First-principles data

Q: What does DFT-r2SCAN give for CuHfSi (No. 62)?
A: The net spin moment is 0.00 μ_B/atom.

Q: What does r²SCAN+rVV10 give for ordered Ba₀.₆₂₅Sr₀.₃₇₅CaSi (No. 6)?
A: The net spin moment is 0.00 μ_B/atom.